Ba1 In1 Pt2 (101̄0) (No. 194), slab thickness = 12.0 Å
functional: rMS-RPBEl
WF: 3.33 eV

InBSb2 (P3m1), (11-20) surface, 6.1 Å film
functional: PBEsol
remark: doubtful
WF: 3.92 eV

Ba3 Cl2 Sn1, (010) film, about 10 Å thick, orientation given in the ordered crystal's axes, with lead in place of the outermost barium
functional: PBEsol
WF: 4.24 eV

ordered W₁.₅Mo₀.₅Cr (110) (No. 123), slab thickness = 4.3 Å
functional: r2SCAN+rVV10
WF: 4.73 eV

Ag5 Sc1 Y4 (110) (No. 123), slab thickness = 9.9 Å
functional: r2SCAN
WF: 3.34 eV

Ag1 Al4 Ni3 (112̄0) (No. 160), slab thickness = 4.1 Å
functional: r2SCAN
remark: doubtful: the cells may differ in a second way, such as a distortion that only some of them made, so their differences needn't come from the stated change
WF: 4.26 eV

In2 Pd2 Rh1 Sn1 Y3 (010) (No. 38), slab thickness = 6.6 Å
functional: PBEsol
WF: 3.29 eV

Mn2 Ni1 Pt6 (001) (No. 69), slab thickness = 11.6 Å
functional: PBEsol
remark: not the ground state
WF: 5.26 eV

Al3 Fe2 Ru1 (110) (No. 123), slab thickness = 4.1 Å
functional: r2SCAN
WF: 4.70 eV

Al1 Mo4 Nb5 (110) (No. 123), slab thickness = 9.1 Å
functional: HSE06
WF: 4.66 eV

IrSiTe (P21/c), (001) surface, 11.6 Å film
functional: PBEsol
WF: 4.67 eV

N1 O2 Zr8, (10-10) film, about 12 Å thick, orientation given in the ordered crystal's axes, with sulfur in place of the outermost oxygen
functional: PBEsol
WF: 3.34 eV

Ag1 F4 Pd1 (001) (No. 14), slab thickness = 8.4 Å
functional: HSE06
WF: 7.73 eV

As1 Pd2 Te1 (112̄0) (No. 187), slab thickness = 9.9 Å
functional: HSEsol
WF: 5.00 eV

Ge1 Te2 Y3 (100) (No. 71), slab thickness = 4.2 Å
functional: LDA
WF: 3.56 eV

Au4 Ge1 Zn1 (010) (No. 70), slab thickness = 11.3 Å
functional: r2SCAN
WF: 4.95 eV